First-principles data

compound  case  method  remark  total spin-up minus spin-down population of the O atoms [electrons]  total spin-up minus spin-down population of the Si atoms [electrons]  total spin-up minus spin-down population of the Zr atoms [electrons]
monoclinic zirconia  Si dopant on a Zr site adjacent to a Si dopant on a Zr site (Si(Zr)–Si(Zr)), -1 charge state, S = 1/2, symmetry close to C1  DD-PBE0 on HSE06 geometries  this charge is never the stable one  0.31  0.01  0.67